DFT results

Task: estimate the DFT (r2SCAN) result for CsMg2Cd2As3 [P4mm] (remark: doubtful: two programs disagree under PBEsol).
Answer: m<sub>e</sub>* 0.28 m0